Calculated properties

## gaseous Ni(OH)(dmap)⁺, doublet, cation of: (1-dimethylamino-2-propoxo)(hydroxo)nickel
ωB97X-D3(BJ) results
Hirshfeld charge on the Ni atom: 0.53 e
Hirshfeld charge on the hydroxo ligand: -0.10 e
Hirshfeld charge on the 1-dimethylamino-2-propoxo ligand: 0.58 e
Hirshfeld spin population on the Ni atom: 0.70
Hirshfeld spin population on the hydroxo ligand: 0.14
Hirshfeld spin population on the 1-dimethylamino-2-propoxo ligand: 0.16

## gaseous Ni(Me-amd)2⁺, doublet, cation of: bis(N,N'-dimethylacetamidinato)nickel
ωB97X-D3(BJ) results
Hirshfeld charge on the Ni atom: 0.34 e
least positive Hirshfeld charge on one N,N'-dimethylacetamidinato ligand: 0.23 e
most positive Hirshfeld charge on one N,N'-dimethylacetamidinato ligand: 0.43 e
Hirshfeld spin population on the Ni atom: 0.45
lowest Hirshfeld spin population on one N,N'-dimethylacetamidinato ligand: 0.07
highest Hirshfeld spin population on one N,N'-dimethylacetamidinato ligand: 0.49